compound  case  functional  remark  result
bare W(110) slab  reaction HfCl4 → HfCl3* + Cl* at a full inhibitor layer of acetone (bound by acetone → C3H5O* + ½ H2; 4.7 per nm²), 1.48 nm² cell  rev-vdW-DF2//r²SCAN+rVV10  not checked against measurements; the top may be a constrained point on the way into the layer  ΔETS (vs. separated reactants) -0.06 eV; increase in TS energy caused by the inhibitor, relative to the uninhibited surface, each at its best site 2.56 eV
amorphous HfO2 with 6.7 OH/nm²  reaction Hf(NMe2)4 → HfC8H24N4(H)* (in which the surface's O-H bond parts, with what it took from the surface in brackets; Hf(NMe2)4 = tetrakis(dimethylamido)hafnium) at a full inhibitor layer of dichlorodimethylsilane (bound by SiMe2Cl2 + H* → SiC2H6Cl* + HCl; 3.3 per nm²), less one molecule per cell,, 1.19 nm² cell  optB88-vdW//r²SCAN+rVV10  not checked against measurements; one patch of a glass that a learned potential made  ΔETS (vs. separated reactants) -0.15 eV; ΔE‡ (from the adsorbed state) 0.84 eV
bare Ru(0001) slab  reaction Co(iPr-amd)2 → C16H33CoN4* + H* (by C-H scission; Co(iPr-amd)2 = bis(N,N'-diisopropylacetamidinato)cobalt), 1.57 nm² cell  RPBE//r²SCAN+rVV10  r2SCAN+rVV10 missed its lab check on barriers  ΔETS (vs. separated reactants) 2.08 eV
clean (100)-oriented TiN surface  reaction RuO4 → RuO4* (between the inhibitors) at a full inhibitor layer of 1-hexyne (bound by BuCCH → C6H9* + ½ H2; 5.6 per nm²), 1.78 nm² cell  r²SCAN+rVV10  not checked against measurements; the inhibitors move aside, over an unknown barrier; the top may be a constrained point on the way into the layer  ΔETS (vs. separated reactants) -0.69 eV